Calculated properties

wurtzite SiGe (space group P63mc) / LDA (remark: doubtful: it includes the strain energy of another functional's geometry) / formation energy 0.0 eV per atom
GeBiSbTe4 (space group R3m), freestanding sheet, 1 layer / LDA / formation energy -0.1 eV per atom
Nb3Zr2C2N3 (space group Cm) / PBEsol / formation energy -1.2 eV per atom
ordered SiSe0.5S1.5 (space group Cm) / PBE+D3(BJ) / formation energy -0.6 eV per atom
WTaTe4 (space group P-6m2) / rev-vdW-DF2 / formation energy -0.2 eV per atom
Zn3S2Te (space group R3) / PBE+D2 (remark: doubtful: it includes the strain energy of another functional's geometry) / formation energy -0.6 eV per atom
HfTiN2 (space group P4/mmm) / r2SCAN+rVV10 (remark: doubtful: it includes the strain energy of another functional's geometry) / formation energy -2.0 eV per atom
3R-MoSSe (space group R3m), sheet, 1 layer / PBE+D3(BJ) / formation energy -0.7 eV per atom